compound; symmetry; case; method; surface energy [J/m2]
Ti4N; Cmmm; (010) surface; r²SCAN; 2.21
orthorhombic SrGa2As2O7; Pnma, no. 62; (010) facet; r²SCAN; 0.52